crystal, symmetry, case, functional, remark, result
LaMg2Al9, "R-3m, #166", "(10-11) facet, top layer half a layer of La, then Al", r2SCAN, -, work function 3.45 eV
BeAs2, "C2/c, #15", "P_As, site 8f at 0.17 0.06 0.93, in the growth that favours it most", r2SCAN with HSE06 band edges, -, formation energy with Fermi level at valence band top (charge 0) 0.04 eV
Sc4Mg3Ga, P4/mmm, "(101) surface, ending in Mg over Sc and Mg", r2SCAN, -, work function 3.26 eV
CuInHfS4, Imma, "In vacancy, in the growth that favours it most", r2SCAN with HSE06 band edges, further charges may be stable, formation energy with Fermi level at valence band top (charge +1) 1.92 eV; formation energy with Fermi level at valence band top (charge -1) 2.94 eV; formation energy with Fermi level at valence band top (charge -2) 3.76 eV; formation energy with Fermi level at valence band top (charge -3) 4.00 eV